Computed values

DFT-r2SCAN gives Sc2FeCu (Fm-3m) a states at the Fermi level of 0.93 per eV per atom.

r2SCAN+rVV10 shifted to the HSE06 gap predicts that KLaI4 (P2/m) has a refractive index at long wavelengths of 1.93, an electronic permittivity of 3.71, a refractive index at 589 nm of 2.00, a birefringence at long wavelengths of 0.087, a birefringence at 589 nm of 0.110 and a Abbe number of 16.

r2SCAN+rVV10 gives Ba2Au2SbAs (P-6m2) a reflectance (450 nm) of 39 %, a reflectance (550 nm) of 48 %, a reflectance (633 nm) of 47 % and a reflectance (650 nm) of 46 %.

DFT-r2SCAN predicts that LaYPd4Ga2 (P-6m2) has a nearest neighbours (Pd–Ga) of 2.63 Å, a nearest neighbours (Y–Pd) of 2.91 Å and a nearest neighbours (La–Pd) of 3.08 Å.

r2SCAN+rVV10 predicts that Hg3SiTe2F6 (C2/m) has a distance to the next valence band of 0.34 eV.

DFT-r2SCAN predicts that Mg8In3 (P-1) has a mean Bader basin volume (Mg) of 9.7 Å³ and a mean Bader basin volume (In) of 57.4 Å³.

DFT-r2SCAN gives CoNi2 (C2/m) a shear modulus of 95.8 GPa, a Young's modulus of 251 GPa, a Poisson ratio of 0.31, a density of 9.24 g/cm³, a hydrostatic bulk modulus of 222 GPa and a universal anisotropy index of 1.8.

DFT-r2SCAN gives BaAg2Al (P6_3/mmc) a wavelength (dip in reflectance) of 410 nm and a reflectance (dip in reflectance) of 21 %.